r2SCAN predicts that CuBaSeF(102) surface (P4/nmm) (CuF-terminated, with Ba beneath) has an energy of occupied surface states above the valence band maximum of 0.22 eV and a directionally averaged tensile surface stress of 0.8 N/m.